DFT results

Compound	Case	Method	Remark	Result
α-quartz SiO2(0001) with 9.7 geminal silanols per nm²	C atom (in a molecule with no bond to the surface; bonded to 3 H and C; one of 2 alike) of intact adsorbed iPrOH, coverage 0.70 per nm²	r²SCAN ΔSCF on r²SCAN+rVV10 geometries	its lab check passed, but had no case like this	C 1s BE (vs. E_vac of the adsorbate-free surface, one-point calibration to experiment) 290.31 eV
bare (0001)-oriented slab of hexagonal La2O3	C atom (in C4F3; bonded to F and C, and to O of the surface; C-F 1.33 Å, C-C 1.46 Å, C-surface O 1.21 Å) of reacted hexafluorobutadiene (split into 3 × F (on La) and C4F3 (on La and O)), areal coverage of 0.83 per square nanometer	PBEsol ΔSCF on r²SCAN+rVV10 geometries	its lab check passed, but had no case like this; other products may be lower; a little less sure, as it converged slowly	C 1s BE (vs. E_vac of the adsorbate-free surface, one-point calibration to experiment) 294.03 eV
clean (0001) face of Al2O3 in the alpha phase	C atom (bonded to 3 H and B, and to Al of the surface) of intact adsorbed BMe3, areal coverage of 0.73 per square nanometer	PBEsol ΔSCF on r²SCAN+rVV10 geometries	its lab check passed, but had no case like this	C 1s BE (vs. E_vac of the adsorbate-free surface, one-point calibration to experiment) 289.78 eV
adsorbate-free Cu (111) facet	C atom (in a molecule with no bond to the surface; bonded to H and 2 C; one of 6 alike) of intact adsorbed benzene, areal coverage of 1.14 per square nanometer	RPBE ΔSCF on r²SCAN+rVV10 geometries	its lab check passed, but had no case like this; a charge-transfer final state, so the main line may lie higher	C 1s core-level binding energy relative to EF (calibrated against one experimental peak) 284.40 eV
a-HfO2 with OH coverage of 6.7 nm⁻²	C atom (in a molecule with no bond to the surface; bonded to 3 H and Si; one of 6 alike) of intact adsorbed SiMe3(NHSiMe3), areal coverage of 0.84 per square nanometer	r²SCAN ΔSCF on r²SCAN+rVV10 geometries	its lab check passed, but had no case like this; one small patch, and a learned potential made the glass	C 1s BE (vs. E_vac of the adsorbate-free surface, one-point calibration to experiment) 288.76 eV
bare cubic TaN(100), distorted	C atom (bonded to H and 2 C, and to Ta of the surface; C-C 1.38 to 1.46 Å, C-surface Ta 2.74 Å; one of 2 alike) of intact adsorbed CoCp2, coverage 0.65 per nm²	RPBE ΔSCF on r²SCAN+rVV10 geometries	its lab check passed, but had no case like this; the thin slab distorts; the surface is metastable, as it has a lower form; partly dissociated, with a bond stretched by over 18%; the slab is probably too thin, so it may be 0.4 eV off	C 1s core-level binding energy relative to EF (calibrated against one experimental peak) 284.45 eV
clean anatase-TiO2(101) slab	C atom (bonded to 2 C and N) of intact adsorbed aniline, areal coverage of 0.86 per square nanometer	HSE06 ΔSCF on r²SCAN+rVV10 geometries	-	C 1s BE (vs. E_vac of the adsorbate-free surface, one-point calibration to experiment) 291.39 eV
Cl-terminated Si(100)-(2×1) (one Cl per dimer atom)	C atom (in C4H11N; bonded to 3 C and N) of reacted tBuNH2 (bonded to the surface, from which Cl came loose), areal coverage of 0.85 per square nanometer	r²SCAN ΔSCF on r²SCAN+rVV10 geometries	other products may be lower	C 1s BE (vs. E_vac of the adsorbate-free surface, one-point calibration to experiment) 292.08 eV
surface-hydroxylated m-ZrO2(-111) (4.5 OH_br/nm²)	C atom (in C6H17HfN2O; bonded to 3 H and C; one of 2 alike) of the adsorbed product of the step O-Hf(NEtMe)3* + H2O → O-Hf(NEtMe)2(OH)* + HNEtMe (earlier: Hf(NEtMe)4 binds at O-H and loses NEtMe as HNEtMe), areal coverage of 0.75 per square nanometer	PBEsol ΔSCF on r²SCAN+rVV10 geometries	its lab check passed, but had no case like this; the product may have lower forms	C 1s BE (vs. E_vac of the adsorbate-free surface, one-point calibration to experiment) 289.28 eV
adsorbate-free Mo (110) facet	C atom (bonded to H and 2 C, and to 3 Mo of the surface) of intact adsorbed RuCp2, areal coverage of 0.89 per square nanometer	r²SCAN ΔSCF on r²SCAN+rVV10 geometries	its lab check passed, but had no case like this; partly dissociated, with a bond stretched by over 18%	C 1s core-level binding energy relative to EF (calibrated against one experimental peak) 284.37 eV
adsorbate-free W (110) facet	C atom (in CH3; bonded to 3 H, and to 3 W of the surface) of the adsorbed product of the step NMe2* → NMe* + CH3* (earlier: NMe2 is adsorbed alone), areal coverage of 0.88 per square nanometer	RPBE ΔSCF on r²SCAN+rVV10 geometries	its lab check passed, but had no case like this; the product may have lower forms	C 1s core-level binding energy relative to EF (calibrated against one experimental peak) 284.53 eV
Si3N4(0001) (β phase, NH2: 6.0 nm⁻², NH: 6.0 nm⁻²)	C atom (in C12H29N3Ta; bonded to 3 H and C; one of 7 alike) of the adsorbed product of the step N-H* + Ta(NtBu)(NEt2)3 → N-Ta(NtBu)(NEt2)2* + HNEt2, areal coverage of 0.67 per square nanometer	r²SCAN ΔSCF on r²SCAN+rVV10 geometries	its lab check passed, but had no case like this; the product may have lower forms	C 1s BE (vs. E_vac of the adsorbate-free surface, one-point calibration to experiment) 289.00 eV